Simulation summary

According to r2SCANh, Hf₃SeS₄Te [P1] (remark: doubtful: it includes the strain energy of another functional's geometry) has a formation energy referenced to the R3 phases of Hf₃Se₅Te and Hf₃S₅Te of -0.693 meV/atom.